Calculations on AuGaS<sub>2</sub> (I-42d, No. 122) with HSE06 hybrid DFT yield an energy of formation of -0.45 eV/atom. With SevenNet-l3i5+D3(BJ) (machine-learned potential), we obtain for CsNaO (P4/nmm) a volume of 21.4 Å³/atom. With DFT (PBEsol), we obtain for TaNb<sub>2</sub>Au<sub>6</sub>In<sub>3</sub> (Cmmm, No. 65) an energy of formation of -0.14 eV/atom. With DFT (PBEsol), we obtain for Mo<sub>3</sub>Sb (Pm-3n, No. 223) a density of states within about 0.2 eV of the Fermi level of 0.596 states/eV per atom, a shear modulus (Hill average) of 104.4 GPa, a Young's modulus (Hill average) of 273.6 GPa, an elastic constant C11 of 417.2 GPa, an elastic constant C12 of 151.9 GPa and an elastic constant C44 of 88.90 GPa. Calculations on rutile VO<sub>2</sub> with HSE06 hybrid DFT yield a highest zone-centre vibration of the computed cell of 817.7 cm⁻¹ and a largest spin moment on one atom of 0.891 μB. With DFT (PBEsol), we obtain for Bi2InSe4Cl (C2/m) a hole mass (harmonic mean over directions) of 0.388 m_e, a shear modulus (Hill average) of 21.30 GPa, a Young's modulus (Hill average) of 54.68 GPa, a Poisson's ratio (Hill average) of 0.283, a longitudinal speed of sound in a polycrystal of 3.128 km/s and a transverse speed of sound in a polycrystal of 1.720 km/s. Calculations on SnGe<sub>8</sub>C<sub>3</sub> (Pmm2, No. 25) with GFN1-xTB (tight binding) yield a volume of 18.7 Å³/atom. Calculations on MnNa3H6 (R-3, rhombohedral) ((11-20) in-plane biaxial strain of -3.6%) with HSEsol yield a largest spin moment on one atom of 1.705 μB, an energy relative to the unstrained cell of 6.549 meV/atom and a mean in-plane stress, positive in tension of -2.912 GPa. Calculations on LiAgS (F-43m) with HSEsol yield an elastic constant C44 of 23.59 GPa, a Poisson's ratio (Hill average) of 0.328, a longitudinal speed of sound in a polycrystal of 4.380 km/s, a transverse speed of sound in a polycrystal of 2.216 km/s and an elastic Debye temperature of 286.4 K. With PET-OMat-S (machine-learned potential), we obtain for WRu<sub>2</sub>In (P4/mmm, No. 123) a volume of 16.1 Å³/atom. Calculations on BeHgS<sub>2</sub> (R3m, No. 160) with DFT-LDA yield a hole mass (harmonic mean over directions) of 0.313 m_e. With PET-OMAD-S (machine-learned potential), we obtain for Mg<sub>4</sub>HgSTe<sub>4</sub> (R3m, No. 160) an energy of formation of -0.76 eV/atom. Calculations on WMoIrCo (Pmmm, No. 47) ((001) in-plane biaxial strain of -1.2%) with HISS yield a calculated band gap of 0.00 eV. With r2SCAN+D3(BJ), we obtain for TaNb<sub>3</sub>C<sub>2</sub>Se<sub>4</sub> (Cm, No. 8) a volume of 17.3 Å³/atom. Calculations on 4H-ZnS (uniaxially strained by +1% along [0001]) with DD-r2SCANH (remark: doubtful: the result may owe much to the strain of another method's geometry) yield a calculated smallest direct gap of 3.682 eV. Experiment gives unstrained ZnS (4H, P63mc) a band gap of 3.85 eV. With r2SCAN meta-GGA, we obtain for Nb4TiMo3 (P4/mmm) a density of states within about 0.2 eV of the Fermi level of 0.984 states/eV per atom. Calculations on MgCd<sub>2</sub>Nd (Fm-3m, No. 225) with MACE-MPA-0 (machine-learned potential) yield a volume of 24.7 Å³/atom. With HSE06 hybrid DFT, we obtain for Cd<sub>2</sub>MnS<sub>3</sub> (P6<sub>3</sub>mc, No. 186) ((11-20) in-plane biaxial strain of +3%) (remark: not the ground state) a strain normal to the (11-20) plane of -2.964 %. Calculations on Ga<sub>5</sub>AlN<sub>4</sub>Sb<sub>2</sub> (Pmm2, No. 25) with DFT (PBEsol) (remark: without LO-TO splitting) yield a top optical phonon of 674 cm-1. With optPBE-vdW, we obtain for Hf<sub>6</sub>Nb<sub>2</sub>WIn<sub>3</sub> (Cmmm, No. 65) an energy of formation of -0.12 eV/atom. With DFT (PBEsol), we obtain for WMo<sub>5</sub>Pt<sub>2</sub> (P-4m2, No. 115) a shear modulus (Hill average) of 95.75 GPa, a Young's modulus (Hill average) of 259.2 GPa, an elastic constant C11 of 543.2 GPa, an elastic constant C12 of 173.3 GPa, an elastic constant C13 of 169.6 GPa and an elastic constant C33 of 545.0 GPa. With DFT (PBEsol), we obtain for WMoCo<sub>2</sub> (Cmmm, No. 65) a volume of 12.6 Å³/atom. Calculations on SnHfSiGeO7 (P1) with MACE-MPA-0 (machine-learned potential) (remark: doubtful: the cell and its end members may not have kept one structure) yield an energy of mixing from SnHfGe2O7 and SnHfSi2O7 in the C2 structure of 1.423 meV/atom. With HSE06 hybrid DFT, we obtain for Rb<sub>2</sub>ScGaBr<sub>6</sub> (R-3, No. 148) (remark: doubtful: the cell is unstable against strain in DFT) an elastic constant C11 of 22.22 GPa, an elastic constant C12 of 16.69 GPa, an elastic constant C13 of 10.99 GPa, an elastic constant C33 of 19.45 GPa and an elastic constant C44 of -4.22 GPa. Calculations on Ba<sub>4</sub>SSe<sub>3</sub> (Cmmm, No. 65) ((100) in-plane biaxial strain of +2.4%) with DFT-LDA yield a calculated smallest direct gap of 1.853 eV. With MS-B86bl, we obtain for ZrSi<sub>2</sub>C<sub>3</sub> (Pmm2, No. 25) (remark: doubtful: the gap is so narrow that the bands may be inverted) a mean electron mass of 0.38 m_e. With r2SCAN meta-GGA, we obtain for Al<sub>4</sub>BNPAs<sub>3</sub> (Cm, No. 8) an energy of formation of -0.32 eV/atom. With HSE06 hybrid DFT, we obtain for Ni<sub>9</sub>In<sub>2</sub>Sb (P-3m1, No. 164) (remark: doubtful: the cell isn't fully relaxed) a density of states within about 0.4 eV of the Fermi level of 0.218 states/eV per atom, a spin polarisation near the Fermi level of 25.88 %, a largest spin moment on one atom of 0.662 μB and an energy of mixing from Ni3In and Ni3Sb in the Pm-3m structure of -45.09 meV/atom. Calculations on AlS (R-3m) (on the lattice of GaS) with HSE06 hybrid DFT yield a calculated band gap of 2.00 eV. Calculations on Rb<sub>2</sub>BaThSe<sub>4</sub> (P2/m, No. 10) with PET-OMat-S (machine-learned potential) yield an energy of formation of -1.68 eV/atom. With r2SCAN meta-GGA, we obtain for Zr<sub>3</sub>VN<sub>2</sub> (Amm2, No. 38) a volume of 14.6 Å³/atom. Calculations on Sc<sub>2</sub>ZnGeN<sub>4</sub> (I-4, No. 82) with MACE-MPA-0 (machine-learned potential) yield an elastic constant C44 of 65.20 GPa, a Poisson's ratio (Hill average) of 0.348, a longitudinal speed of sound in a polycrystal of 6.400 km/s, a transverse speed of sound in a polycrystal of 3.090 km/s and an elastic Debye temperature of 438.0 K.